First-principles data

Calculations on substitutional barium on the indium site (Ba$_{In}$) in indium gallium zinc oxide in R3m with HSE06 (remark: the host's gap may be too narrow; not checked against measurements) yield a transition level above valence band (0/-1) of 0.32 eV and a transition level below conduction band (0/-1) of 2.72 eV.